First-principles data

When the reaction IrCp(CO)2* → IrCp(CO)* + CO* on Ir(111) precovered with 5.0 O per nm² (1.61 nm² cell) is calculated with rev-vdW-DF2, the d(Ir–C) at the transition state for the bond being cleaved is 3.49 angstrom, the imaginary frequency of the transition state (magnitude, rigid slab) is 192 1/cm, the net Bader charge on the adsorbate in the activated complex is -0.14 e and the E_ZPE(TS) − E_ZPE(IS) is -0.02 eV.